* low-density a-InGaZnO4 model with ρ = 4.75 g·cm⁻³, O atom (of those within 4 Å) whose 1s level changes most at an O vacancy (charge +2): r²SCAN with half a core hole (remark: such values missed their lab check; a learned potential made the glass; some sites aren't minima in HSE06; some sites include a lasting rearrangement of the glass) site-to-site scatter of the normalized first moment of the O K-edge absorption spectrum (1σ, 36 sites) 0.33 eV, site-averaged O K-edge NEXAFS centroid for the 3 atoms with a first coordination shell of 2 Ga and 1 Zn (528–548 eV window, 1 eV broadening, calibrated to the experimental peak position of ZnO) 538.89 eV, site-averaged O K-edge NEXAFS centroid for the 5 atoms with a first coordination shell of 2 In and 1 Ga (528–548 eV window, 1 eV broadening, calibrated to the experimental peak position of ZnO) 538.60 eV, site-averaged O K-edge NEXAFS centroid for the 3 atoms with a first coordination shell of 3 In and 1 Zn (528–548 eV window, 1 eV broadening, calibrated to the experimental peak position of ZnO) 538.20 eV, site-averaged O K-edge NEXAFS centroid for the 6 atoms with a first coordination shell of 1 In and 2 Ga (528–548 eV window, 1 eV broadening, calibrated to the experimental peak position of ZnO) 538.88 eV, mean O K-edge centroid energy for O bonded to 1 In, 1 Ga and 1 Zn (5 sites, 528–548 eV window, 1 eV broadening, calibrated against the experimental ZnO peak) 538.86 eV